First-principles data

crystal  theory  remark  result
MoOI4* dissociation to MoI4* + O* at the (321) surface of molybdenum  harmonic transition-state theory on RPBE//rev-vdW-DF2  only an estimate, as no saddle converged; further bonds break past the saddle  log10 of the forward rate coefficient in s⁻¹ at 200 °C 11.5; log10 of the forward rate coefficient in s⁻¹ at 300 °C 11.7; log10 of the forward rate coefficient in s⁻¹ at 400 °C 11.8; log10 of the reverse rate constant in s⁻¹ at 300 °C, per site at unit coverages 8.5; log10 of the fraction of gas-phase collisions with the surface that lead to reaction at 300 °C 0.0
dissociation of adsorbed Ru(CH3NC(CH3)NCH2) into Ru* and CH3NC(CH3)NCH2* on Ru(10-15)  harmonic transition-state theory on r2SCAN+rVV10//rev-vdW-DF2  the same calculation in rev-vdW-DF2 missed its lab check on barriers; the barrier may be too low, as DFT didn't follow the whole path  log10 of the forward rate coefficient in s⁻¹ at 200 °C 6.0; log10 of the forward rate coefficient in s⁻¹ at 300 °C 7.1; log10 of the forward rate coefficient in s⁻¹ at 400 °C 7.9; log10 of the reverse rate constant in s⁻¹ at 300 °C, per site at unit coverages 6.4